formula & symmetry & system & functional & relative energy taking the Pm atomic ordering with 67% unlike-species pairs as zero [meV/atom] \\
\hline
monoclinic GeBiSbSe4 & Pm, no. 6 & Pm chemical order, 56% hetero-pairs & r2SCAN+rVV10 & -2.252 \\